DFT results

[PBEsol on r2SCAN+rVV10 geometries] unsupported (112) thin film of I41/amd anatase TiO2 with a thickness of 6 metal-atom layers, with 1 × (3 O replaced by 2 N) on each face per 29 Å² cell (remark: not checked against measurements; these methods wrongly put other TiO2 phases below rutile): energy relative to the bulk rutile (P42/mnm) phase and free NH3 and H2O at 0 K = 978.3 meV per cation, energy of the crystal that it was cut from relative to the bulk rutile (P42/mnm) phase = -63.4 meV per cation